Calculations on an H atom (neighbours Ga at 1.60 Å (which has 4 O); nearest O at 2.39 and 2.43 Å) at interstitial H (charge -1; as H on metal; nearest metals Ga at 1.6 Å, Ga at 2.6 Å, In at 2.7 Å, Zn at 2.9 Å and Ga at 3.0 Å) in non-crystalline InGaZnO4 with HSE06 on r²SCAN geometries (remark: such values missed their lab check, which had only other elements; a learned potential made the glass; usually not the lowest form at this charge) yield a ²H NMR quadrupolar coupling parameter C_Q of 0.067 MHz and an asymmetry parameter η of the electric field gradient tensor of 0.09. Calculations on the recoil ejection of H from the surface of amorphous SiO2 with 4.1 Si-CH3 per nm² (1.45 nm² slab at 0 K, outermost H with 1 bond to substrate C, launched at 5.086 eV along the outward normal, single run) with r²SCAN molecular dynamics (remark: a learned potential made the glass) yield a maximum restoring force on the H atom of 4.36 eV/Å, an upward displacement of the H atom at maximum force of 0.62 angstrom, an exit angle relative to the surface normal as the hydrogen breaks free of 51 degrees, an in-plane Ek of the H recoil as it escapes the surface of 0.11 eV, a kinetic energy Ek of the slab as the hydrogen atom comes free of the surface of 0.12 eV and a maximum atomic displacement in the slab as the H atom clears the surface of 1.06 angstrom.